Q: What does PET-MAD-S 1.6 (machine-learned potential) give for a neutral Pt interstitial in CaPt2GeSi (P4/nmm) (30-atom cell, from the pure elements)?
A: The ΔEf is 0.87 eV.

Q: What does TM give for a neutral Ga vacancy (V_Ga) in trigonal GaAl5 (P-3m1, No. 164) (24-atom supercell, Ga-rich conditions) (remark: doubtful: it includes the strain energy of another functional's geometry)?
A: The ΔEf is 0.63 eV.